Calculated properties

1. non-crystalline InGaZnO<sub>4</sub>, O atom (bonded to 3 Ga; 2.71 Å from the defect) at an O vacancy holding one H (charge +1; as H on metal; the missing O was bonded to 1 In, 2 Ga and 1 Zn; nearest metals Zn at 2.0 Å, Ga at 2.2 Å, In at 2.3 Å, Zn at 3.3 Å and Ga at 3.4 Å): r2SCAN (remark: such values missed their lab check; a learned potential made the glass; includes a lasting rearrangement of the glass) ¹⁷O C_Q 5.86 MHz, EFG asymmetry parameter η 0.20